First-principles data

* diffusion of the pair of substitutional W and a vacancy on Ni sites along the (110) twin boundary in MnP-type NiSi: PBEsol (remark: not checked against measurements) defect segregation energy with respect to bulk NiSi (negative = bound) -0.93 eV